DFT results

## KInP2S7 [C2], holes
r²SCAN + SOC results
(S²σ/τ)_max at T = 300 K: 11 ×10¹⁰ W/(m K² s)
(S²σ/τ)_max at T = 600 K: 16 ×10¹⁰ W/(m K² s)
(S²σ/τ)_max at T = 900 K: 17 ×10¹⁰ W/(m K² s)

## trigonal Zn<sub>5</sub>SeS<sub>4</sub> [P3m1]
DFT-r2SCAN results
remark: signs depend on the cell's orientation
second-order non-linear optical coefficient d33: -13.3 pm/V
second-order non-linear optical coefficient d31: 4.96 pm/V
second-order non-linear optical coefficient d22: -0.57 pm/V